Within GGA-PBEsol, ScCo2Zn (Cmcm) is found to have an atomic volume of 12.7 Å³ per atom. V_Ga^{0} (12-fold site) in Zr3IrGa5 (P31m) (27-atom cell, from the pure elements) was studied in HSE (remark: doubtful: it includes the strain energy of another functional's geometry), where its energy of formation equals 2.01 eV. The (100) surface of NpNi2Ge2 (I4/mmm) (6.0 Å film) was studied in GGA-PBEsol (remark: not the ground state), where its mean nearest-neighbour (NN) spacing equals 2.412 Å, its distance between the top and bottom atomic planes of the slab equals 4.260 Å and its shortest interatomic distance equals 2.239 Å. a FeAl5(001) slab (Pmma) (20.8 Å film) was studied in MACE-MPA-0 (machine-learned potential), where its E_surf equals 1.11 J/m^2. Within r²SCAN, V_In^{0} in Ca5In2 (C2/c) (28-atom cell) is found to have a density of states within about 0.4 eV of the Fermi energy of 0.564 states/eV per atom. Within PBEsol+DMFT, Ta5WRu4 (P4/mmm) is found to have a maximum long-time d-shell magnetic moment in the paramagnetic phase of 0.201 μ_B, an instantaneous d-shell moment (maximum over sites) of 1.511 μ_B and a quasiparticle mass renormalization of 1.117. Ti4Ru2Ir (P-1) was studied in r2SCAN+SOC, where its density of states within about 0.4 eV of the Fermi energy equals 0.601 states/eV per atom. Within EV93, the (010) surface of AuNi3Sn3 (Cm) (6.0 Å film) is found to have a density of states within about 0.2 eV of the Fermi energy of 0.672 states/eV per atom. Within WC, FeCoPt6Cu8 (P-1) is found to have a density of states within about 0.4 eV of the Fermi energy of 0.646 states/eV per atom, a spin polarisation in the vicinity of the Fermi level of -36.91 % and a maximum atom-resolved spin moment of 2.924 μ_B. V_Cd^{0} in a sheet of CdI2 (cadmium iodide) (36-atom cell) was studied in r2SCAN+rVV10, where its calculated widest band gap in the vicinity of the Fermi level equals 2.790 eV and its calculated E_gap (HOMO-LUMO) equals 0.018 eV. a BaSbO2Cl(100) slab (Cmcm) (11.6 Å film) was studied in EV93, where its electron affinity χ equals 2.88 eV. Within HSE06+D3, Mg2Ga2S2Se3 (P-3m1) is found to have an electron band mass of 0.17 m_0.